Computed values

N_P⁰ (site 2 of 2) in In₃N₂P (R3, no. 146) (24-atom cell, μi = μi(pure element)) was studied in DFT (PBEsol), where its E_form equals -0.17 eV.
A neutral Mo vacancy (site 3 of 3) in WMo3C4 (Pmn21) (32-atom cell, from the pure elements) was studied in HSE06 hybrid DFT (remark: doubtful: it includes the strain energy of another functional's geometry), where its E_form equals 6.76 eV.
Within SevenNet-l3i5+D3(BJ) (machine-learned potential), Zr_Ba⁰ in Ba₂ZrTiO₆ (Fm3̄m, no. 225) (30-atom cell, μi = μi(pure element)) is found to have an E_form of 2.98 eV.
A neutral Fe vacancy (8-fold site) in FeCoAl (P3m1) (36-atom cell, from the pure elements) was studied in HSE06 hybrid DFT (remark: doubtful: it includes the strain energy of another functional's geometry), where its E_form equals 0.68 eV.
Within r2SCAN+SOC, V_Cu⁰ (site 1 of 3) in PtPd₄Cu₃ (Pmma, no. 51) (32-atom cell, μi = μi(pure element)) (remark: doubtful: it includes the strain energy of another functional's geometry) is found to have an E_form of 1.49 eV.
Within PET-OMAD-S (machine-learned potential), a neutral S vacancy (site 7 of 8) in Hf2TaSnS8 (P3m1) (48-atom cell, from the pure elements) (remark: doubtful: it includes the strain energy of another functional's geometry) is found to have an E_form of 3.70 eV.
Ag_Cu⁰ in Ag₄Cu (I4/mmm, no. 139) (in the copper-rich limit, using a cell of 25 atoms) was studied in r2SCAN meta-GGA, where its E_form equals -0.10 eV.
Cᵢ⁰ in BaPdCuSb₂ (P4/nmm, no. 129) (30-atom cell, μi = μi(pure element)) was studied in HSE06 hybrid DFT (remark: doubtful: it includes the strain energy of another functional's geometry), where its E_form equals 3.46 eV.
Within TM, a neutral Pd vacancy (next to 11 Pd and 1 Si) in Pd5Si (Cmcm) (36-atom cell, Si-rich) (remark: doubtful: it includes the strain energy of another functional's geometry) is found to have an E_form of 0.92 eV.
Within HSE06 hybrid DFT, V_Co⁰ (6-fold site) in Hf₄Co₇Ge₃Si₃ (R3m, no. 160) (34-atom cell, μi = μi(pure element)) (remark: doubtful: it includes the strain energy of another functional's geometry) is found to have an E_form of 2.31 eV.
Within DFT (PBEsol), a neutral Br vacancy in RbLiAg2Br4 (I222) (32-atom cell, from the pure elements) is found to have an E_form of 3.08 eV.
A neutral Cu vacancy (site 2 of 2) in TaRhCu2 (I-4m2) (36-atom cell, from the pure elements) was studied in DFT (PBEsol), where its E_form equals 1.61 eV.
Within r2SCAN+SOC, V_Si⁰ in Y₆Si₂PTe₃ (C2/m, no. 12) (36-atom cell, μi = μi(pure element)) (remark: doubtful: it includes the strain energy of another functional's geometry) is found to have an E_form of 2.56 eV.
A neutral V vacancy in HfVAl2 (P4/mmm) (32-atom cell, from the pure elements) was studied in PET-OMat-S (machine-learned potential), where its E_form equals 0.68 eV.
Within HSE06 hybrid DFT, Ag_Ga⁰ in Ag₂InGaTe₄ (I4̄2m, no. 121) (32-atom cell, μi = μi(pure element)) (remark: doubtful: it includes the strain energy of another functional's geometry) is found to have an E_form of 1.96 eV.
V_S⁰ (site 2 of 3) in In₈Te₂Se₃S₃ (Pm, no. 6) (32-atom cell, μi = μi(pure element)) was studied in r2SCAN+D3(BJ), where its E_form equals 2.97 eV.